[HSE] InSbSe2Te, freestanding sheet, two layers, turned 180°, Te over Se: computed minimum direct energy gap = 0.719 eV
[LDA (VWN)] PbBr2, freestanding sheet: computed minimum direct energy gap = 3.010 eV
[HSE] GaSe, freestanding sheet, two layers, turned 180°, Se over Se: computed minimum direct energy gap = 2.713 eV
[PBE+D3(BJ)] Sb2SeTe2, freestanding sheet, two layers, turned 180°, Se over a deeper Te: computed minimum direct energy gap = 0.426 eV
[HSE06@PBE] PtO2, freestanding sheet, two layers, parallel, O over a deeper O: computed minimum direct energy gap = 3.549 eV
[HSEsol] PtSe2, freestanding sheet, two layers, turned 180°, Se over Se: computed minimum direct energy gap = 1.592 eV
[HSE] InSe, sheet, two layers, parallel, Se over a hollow: computed minimum direct energy gap = 1.814 eV
[LDA] InTe, freestanding sheet, two layers, turned 180°, Te over Te: computed minimum direct energy gap = 1.280 eV
[rev-vdW-DF2] PbCl2, freestanding sheet, two layers, parallel, Cl over a deeper Cl: computed minimum direct energy gap = 3.192 eV
[HSE06@PBE] Bi2S3, freestanding sheet: computed minimum direct energy gap = 2.017 eV
[HSE03] SnSiCS, freestanding sheet: computed minimum direct energy gap = 1.374 eV
[HSE06@PBE] CaCl2, freestanding sheet, two layers, parallel, Cl over Ca: computed minimum direct energy gap = 7.290 eV
[GGA-PBE] WSSe, freestanding sheet, two layers, parallel, S over W: computed minimum direct energy gap = 1.235 eV
[GGA-PBEsol] MoSTe, freestanding sheet: computed minimum direct energy gap = 1.532 eV
[HSE06@PBE] ordered In0.5Ga0.5S, freestanding sheet: computed minimum direct energy gap = 2.944 eV
[HSE06@PBE] CdInAlS4, freestanding sheet, two layers, turned 180°, S over a deeper S: computed minimum direct energy gap = 1.874 eV